HSE06 on r2SCAN geometries gives a Zn atom (neighbours O at 1.90, 1.94 and 1.98 Å; nearest metal In at 2.93 Å; 2.08 Å from the defect) at an O vacancy (charge +1; the missing O was bonded to 1 Ga and 3 Zn; nearest metals Ga at 1.9 Å, Zn at 2.1 Å, Zn at 2.8 Å, Zn at 3.1 Å and Ga at 3.3 Å) in a-InGaZnO$_4$ obtained at a quenching rate of 3 K ps⁻¹ (remark: a learned potential made the glass; it may ionize in a larger cell; this form is never the stable one in HSE06) a net s spin on the atom (in its PAW sphere) of 0.009 electrons, a net p spin on the atom (in its PAW sphere) of 0.010 electrons and a net d spin on the atom (in its PAW sphere) of 0.007 electrons.